An As dopant on a N site complexed with F in an interstitial position (As<sub>N</sub>–F<sub>i</sub>) in wurtzite GaN (space group #186) (charge 0, spin 1/2, about Cs symmetry, nucleus: Ga with 3 N at 1.90 to 1.92 Å and 1 As at 2.31 Å, 2.31 Å from the atom with the most spin) was studied in DD-PBE0 on HSE06 geometries (remark: this charge is never the stable one), where its e²qQ/h for ⁶⁹Ga equals 39.7 MHz and its Voronoi atomic spin population ρ equals 0.123 electrons. An O atom (neighbours Ga at 1.82 Å (which has 4 O), Ga at 1.83 Å (4 O), Zn at 2.02 Å (5 O)) in amorphous gallium zinc oxide with an atomic Ga:Zn ratio of 5:1 (defect-free, quenched sample 3) was studied in r²SCAN (remark: not checked against measurements; a learned potential made the glass), where its initial-state O 1s core-level binding energy shift relative to the O average in the defect-free film equals 0.31 eV. Within RPBE on rescaled r2SCAN geometries, an excess oxygen atom in a-TiB<sub>2</sub> (in one cell, at the most stable site, with nearby atoms B 1.47, Ti 1.96, Ti 1.97, Ti 2.04 Å away, without zero-point energy) (remark: not checked against measurements; a learned potential made the glass) is found to have a solution energy E<sub>sol</sub> at the lowest-energy site (per atom, referenced to triplet O<sub>2</sub> gas) of -2.95 eV. The Mn_Ru + C_i defect complex in Ru (space group #194) (96-site supercell) was studied in RPBE on rescaled r2SCAN geometries (remark: not checked against measurements; the functionals find different magnetic states), where its E<sub>bind</sub> for the most energetically favourable geometry found (positive if bound) equals 0.312 eV. Within r2SCAN+rVV10, the reaction Zr* + F* + SiH4(g) → ZrH* + SiH3F(g) at a top Zr atom (originally bonded to 6 F) on non-crystalline ZrF<sub>4</sub> (1.39 nm² cell) (remark: not checked against measurements; one site of one small amorphous model) is found to have a ΔE<sub>rxn</sub> for the ligand-uptake step of 0.92 eV. Within LAK ΔSCF on r2SCAN geometries, an O atom (neighbours In at 2.12 Å (which has 5 O), In at 2.12 Å (4 O), In at 2.16 Å (5 O); 2.52 Å from the defect) at an O vacancy holding one H (charge +1; as H on metal; the missing O was bonded to 4 In; nearest metals In at 2.1 Å, In at 2.1 Å, In at 2.5 Å, In at 2.9 Å and Zn at 3.7 Å) in a-In–Ga–Zn–O with cation ratio In:Ga:Zn = 10:1:1 (remark: not checked against measurements; a learned potential made the glass; without the cell's charged background, about 0.2 eV higher per unit of positive charge) is found to have an O 1s core-level shift (CLS) from the mean O binding energy in the pristine film of 0.22 eV. the aqueous oxidation of the Si-P bond of SiH2(OH)-PH2 (a cluster model of phosphorus-doped silicon) by H2O2 with F⁻ (3 further explicit waters, etchant at 1 mol/L, its parts already together, multistep oxidation) was studied in DLPNO-CCSD(T)/CBS//B3LYP-D4 plus ωB97M-V/SMD solvation (remark: this method missed its lab check), where its activation free energy at 25 °C (largest rise from the reactants or any earlier minimum) equals 69.2 kJ mol⁻¹ and its log10 of the reaction rate per bond in 1/s from the Eyring equation at 25 °C with the preassociated etchant complex at 1 M equals 0.7. Na on Nb's site in ferroelectric LiNbO3 (space group R3c) was studied in HSE, where its r<sub>min</sub>(Na–O), charge state q = +2 equals 2.13 Å and its off-centre displacement of the Na atom at charge +2 equals 0.62 Å. A Ta dopant on a Hf site complexed with H in an interstitial position (Ta<sub>Hf</sub>–H<sub>i</sub>) in o-HfO<sub>2</sub> (space group #29) (charge -2, C1 symmetry, atom: the defect's H, with 1 Ta, 3 O and 2 Hf as neighbours) was studied in r²SCAN, where its maximum eigenvalue of the atom's 3×3 on-site Hessian block (all other atoms frozen) equals 13.3 eV/Å², its intermediate principal value of the onsite force-constant tensor Φ<sub>ii</sub> (all other atoms clamped) equals 6.35 eV/Å², its smallest eigenvalue of the on-site force-constant matrix with all other atoms held fixed equals 2.64 eV/Å² and its harmonic zero-point energy difference (H minus D) equals 73 meV. Within G0W0@ωB97X-D3(BJ)//ωB97X-D3(BJ), gaseous NbF2 (name: niobium difluoride) (remark: not checked against measurements) is found to have a negative of the energy of occupied level 7 relative to vacuum, counted from the highest, degenerate levels grouped of 36.0 eV. Within DD-r2SCAN, Ir on Ti's site in rutile TiO2 (space group P42/mnm) (net spin 2 μB at charge +3 and 3 μB at charge +2) (remark: the spin is unsure; depends on the cell's size; such barriers missed their lab check, and real ones can be far lower) is found to have a classical activation energy for electron capture at charge +3, from the CC diagram of 2.28 eV. Sn on Ga's site with added H near the interface of amorphous SiO2 on β-Ga2O3(-201) (2.6 Å into the β-Ga2O3 from interface 1) was studied in HISS (remark: one site in one model; not checked against measurements), where its binding energy (positive if bound) relative to a free H atom (Fermi level at the VBM of β-Ga2O3) equals 5.64 eV and its binding energy (positive if bound) relative to a free H atom (Fermi level at mid-gap of β-Ga2O3) equals 2.97 eV. Within HSE06 ΔSCF on r2SCAN geometries, a Mg dopant on an In site complexed with a Sn dopant on an In site (Mg<sub>In</sub>–Sn<sub>In</sub>) in cubic InP (space group #216) (charge 0, atom: Sn with 4 P at 2.50 to 2.53 Å, part of the defect) (remark: such values missed their lab check, which had only other elements; one k-point can split like atoms by about 0.3 eV) is found to have a ΔE<sub>B</sub>(Sn 3d) relative to Sn_In (q = +1) of -0.28 eV. Within HSE06 on r2SCAN+rVV10 geometries, layered hexagonal (held flat) AlN with Mg on 8.33% of the cation sites and V on 4.17% of the cation sites (stress-free, one quasi-random Al42Mg4V2N48 cell) (remark: this method missed its lab check) is found to have a calculated band gap E<sub>g</sub> (counting any defect levels) of 1.5 eV. The metal atom (of those within 4 Å) whose 1s level changes most at an O vacancy (charge +2) in amorphous Ga2O3 was studied in r2SCAN ΔSCF (remark: not checked against measurements; a learned potential made the glass; without the cell's charged background, about 0.2 eV higher per unit of positive charge; some sites aren't minima in HSE06; some sites include a lasting rearrangement of the glass), where its site-averaged Ga 2p CLS (39 Ga sites, site BE minus mean Ga BE in the defect-free film) equals 0.45 eV, its minimum Ga 2p core-level shift (CLS) across 39 Ga sites, referenced to the mean Ga binding energy in the defect-free film equals -0.83 eV, its Ga 2p core-level shift (CLS) from the mean Ga 2p BE of the defect-free film, maximum across the 39 sites that are Ga equals 1.25 eV, its Ga 2p XPS binding-energy shift from the element's average in the defect-free film (mean over the 24 sites 4-fold coordinated by O) equals 0.56 eV and its Ga 2p XPS binding-energy shift from the element's average in the defect-free film (mean over the 14 sites 5-fold coordinated by O) equals 0.35 eV. The reaction B-O + CH3OH → B-OCH3 + H-O of one molecule with one B-O bond in borophosphosilicate glass with three B and two P to 14 Si (modelled as Si28B6P4O75) (at one 1.36 Å bond picked as typical, with the attacked B bonded to 3 O, and the leaving O to 1 B and 1 Si at an angle of 124° to the bond, in the product) was studied in r2SCAN+rVV10 (remark: the glass is a bond-switching model), where its Bader charge on B at the site of attack equals 2.42 e, its QTAIM charge of the leaving O atom equals -1.45 e, its Bader charge of the oxygen from the molecule equals -1.40 e and its QTAIM charge of the transferred H atom equals 0.66 e. Within LDA on r2SCAN+rVV10 geometries, a shorted capacitor of polar (Pca21) Hf0.5Zr0.5O2 (111) between Pt(111) electrodes (6 cation planes thick, ordered alloy, fcc Pt strained to fit the film, abrupt single-domain model, polarization counted from cubic fluorite, with 1/2 O removed and 1/2 N added for each outermost cation at its top interface, polarized away from the top interface) (remark: not checked against measurements; an electrode reconstructed in the reference capacitor) is found to have a top-contact Schottky barrier for electrons minus that of the stoichiometric contact of -0.30 eV. A Zn atom (bonded to 4 O; 3.19 Å from the defect) at an O vacancy (charge 0; the missing O was bonded to 2 In and 2 Zn; nearest metals Zn at 1.5 Å, Zn at 1.6 Å, In at 2.3 Å, In at 2.6 Å and Zn at 2.9 Å) in amorphous indium zinc oxide with an atomic In:Zn ratio of 1:2 was studied in HSE06 on r2SCAN geometries (remark: such values missed their lab check; a learned potential made the glass), where its QCC C_Q for Zn-67 equals 27.6 MHz. Within DD-r2SCAN, Cl on C's site next to a vacancy of Si in 4H-SiC (space group P63mc) (in its lowest form at each charge) (remark: not checked against measurements) is found to have a relaxation volume ΔV<sub>rel</sub> of the 0 charge state of 7.8 Å³, a slope of the defect formation energy versus biaxial strain in the (001) plane (tensile positive) for charge state 0 of -172 meV/%, a minimum ∂E<sub>form</sub>/∂ε over orientations, uniaxial tension along [100] with lateral relaxation, charge state 0 of -90 meV/% and a dE_f/dε for uniaxial stress ∥ [100] (ε > 0 in tension, q = 0, max. over orientations) of -51 meV/%. The reaction In-O + NH3 → In-NH2 + H-O of one molecule with one In-O bond in non-crystalline In<sub>2</sub>O<sub>3</sub> (lowest found in a search over such bonds) was studied in r2SCAN on r2SCAN+rVV10 geometries (remark: the same calculation in r2SCAN+rVV10 missed its lab check on reaction energies; a learned potential made the glass; the search is unsure in glasses with a metal), where its overall reaction energy from the free gas molecule and guest-free glass to the product (negative if downhill) equals 0.42 eV. Ruddlesden-Popper Sr<sub>4</sub>Ti<sub>3</sub>O<sub>10</sub> with 2 Sr replaced by K and 2 Ti replaced by Ta per 2 formula units (lowest arrangement found, stress-free, space group C2, the ideal Ruddlesden-Popper cell's axes a ≤ b) was studied in DFT-LDA (remark: not checked against measurements; the Ruddlesden-Popper cell can't hold tilts that may lower it; the cell is polar, so this may be a frozen ferroelectric's response; includes local shifts around the defects), where its ionic polarisation using formal charges equals 6.2 μC/cm². Ta on Hf's site in HfZrO4 (space group Pc) (net spin 2 μB at charge -1 and 1 μB at charge -2) was studied in DD-r2SCAN (remark: one charge is never the lowest (negative U); the host also self-traps holes; such values missed their lab check), where its classical (Franck-Condon) emission energy for radiative hole capture at charge -2 equals 4.07 eV. Within r2SCAN molecular dynamics, the recoil ejection of Si from the surface of bare C54-TiSi2(001) (kick along the outward normal to the Si atom, which has 4 Si-Ti and 3 Si-Si bonds to the surface and is outermost, 1.57 nm² cell at 0 K, one trajectory after a recoil of 5.949 eV) is found to have a vertical rise Δz of Si at 80.44 fs of 3.50 Å, a vertical rise Δz of Si at 107.01 fs of 4.05 Å and a vertical rise Δz of Si at 138.81 fs of 4.53 Å. volume diffusion of titanium in copper was studied in r²SCAN (remark: this method missed its lab check), where its activation energy for diffusion (including any defect formation energy) equals 1.87 eV. The etch step (*O)3Si(NH2) + HCl(g) → (*O)2SiCl(NH2) + *OH (HCl breaking the Si-O back bond) on α-cristobalite SiO<sub>2</sub>(101) with 4.9 × 10¹⁴ NH<sub>2</sub> cm⁻² (1.63 nm² cell) was studied in HSE06-D3(BJ)//r2SCAN+rVV10 (remark: r2SCAN+rVV10 missed its lab check on barriers; a higher saddle may lie on the way; the surface is metastable, as it has a lower form), where its transition state energy E<sub>TS</sub> referenced to the free reactants equals 1.11 eV and its reverse activation energy equals 0.34 eV. A Zn atom (bonded to 4 O at 1.95 to 2.13 Å) in amorphous InGaZnO<sub>4</sub> generated with a cooling rate of 3 K/ps (defect-free, quenched sample 6) was studied in HSE06 on r2SCAN geometries (remark: such values missed their lab check; a learned potential made the glass), where its QCC C_Q for Zn-67 equals -19.4 MHz. An Au dopant on an Al site (Au<sub>Al</sub>) in RhAl (space group #221) (rich limits set by the pure elements or spontaneous vacancies, ignoring other compounds) was studied in PBEsol on r2SCAN geometries (remark: not checked against measurements), where its defect formation energy of dissolved Au, Rh-rich chemical potentials, bulk Au reference equals 0.17 eV and its defect formation energy of dissolved Au, Al-rich chemical potentials, bulk Au reference equals 2.11 eV. A C atom (in C9H17HfN2; bonded to H, 2 C and Hf; one of 5 alike) of reacted HfCp(NMe2)3 (split into C9H17HfN2 (on Al and N) and C2H6N (on Al)) on pristine AlN(10-10) (coverage 0.59 per nm²) was studied in HSE06 ΔSCF on r2SCAN+rVV10 geometries (remark: its lab check passed, but had no case like this; other products may be lower), where its BE(C 1s) relative to E<sub>vac</sub> of the surface prior to adsorption (single-line experimental calibration) equals 290.15 eV. An In dopant on a Zr site (In<sub>Zr</sub>) in baddeleyite (ZrO<sub>2</sub>) (charge 0, spin 1/2, about C1 symmetry, nucleus: Zr with 7 O at 2.06 to 2.28 Å, 2.13 Å from the atom with the most spin) was studied in r2SCAN on HSE06 geometries (remark: a lower, rearranged state exists), where its quadrupolar coupling constant of ⁹¹Zr equals -20.5 MHz and its Voronoi atomic spin population ρ equals -0.009 electrons. Within r2SCAN molecular dynamics, one impact of a neutral 25 eV Xe atom on bare Si(100), with buckled dimers (p(2×2)) (incident along the normal, aimed at a point 0.1 Å from the highest Si atom, on a line that passes 0.10 Å from Si at the top and 1.82 Å from Si 1.4 Å below the top, slab at 0 K) (remark: not checked against measurements; the slab is thin for this impact; not converged with the k-mesh; one trajectory, not a mean) is found to have a number of original slab bonds still broken between the remaining atoms after relaxation of 5 and a count of newly formed bonds among the remaining slab atoms after relaxation of 11. Within r²SCAN, an O atom (neighbours Ga at 1.82 Å (which has 4 O), Ga at 1.89 Å (4 O), Zn at 2.00 Å (4 O)) in amorphous gallium zinc oxide with an atomic Ga:Zn ratio of 1:2 (defect-free, quenched sample 5) (remark: not checked against measurements; a learned potential made the glass) is found to have an initial-state O 1s core-level binding energy shift relative to the O average in the defect-free film of 0.18 eV. The etch step (*O)SiF3 + HCl(g) → *OH + SiClF3(g) (HCl breaking the last Si-O back bond; once the site has reacted with 2 HF; the site also has a dative bond to *NH2) on amorphous Si<sub>2</sub>N<sub>2</sub>O surface with 1.7 NH<sub>2</sub>/nm², 3.4 OH/nm² and 3.4 NH/nm² (at the Si that starts bonded to F at 1.64, F at 1.64, F at 1.67, N at 1.75 and O at 1.77 Å, whose 1.77 Å bond breaks, 1.18 nm² cell) was studied in r2SCAN+rVV10 (remark: not checked against measurements; its edge-sharing tetrahedra may be unusually reactive; one patch of a glass that a learned potential made; one site of one small amorphous model; the reference surface relaxed to a lower form; the surface is metastable, as it has a lower form), where its E(separated products) − E(separated reactants) equals 0.26 eV.